DFT results

Cd2Ca2Sr2As2SbP [Cm] by WC (remark: doubtful: it includes the strain energy of another functional's geometry) → ΔE_mix vs. Cmc21 SrCaCdAsSb and Cmc21 SrCaCdAsP 13.20 meV atom⁻¹